Simulation summary

zinc-blende AgBr, type: rock salt
functional: the RPA on a second structure type (on r2SCAN's orbitals)
relative energy of the rocksalt phase in the random-phase approximation: -50 meV per atom
abs(ΔE_RPA) relative to the B1 phase: 50 meV per atom

AgI (F-43m), type: rock salt
functional: the RPA on a second structure type (on r2SCAN's orbitals)
relative energy of the rocksalt phase in the random-phase approximation: 21 meV per atom

MgPo (F-43m), type: rock salt
functional: the RPA on a second structure type (on r2SCAN's orbitals)
relative energy of the rocksalt phase in the random-phase approximation: 45 meV per atom
abs(ΔE_RPA) relative to the B1 phase: 45 meV per atom

zinc-blende MnSe, type: rock salt
functional: the RPA on a second structure type (on r2SCAN's orbitals)
relative energy of the rocksalt phase in the random-phase approximation: -24 meV per atom
abs(ΔE_RPA) relative to the B1 phase: 24 meV per atom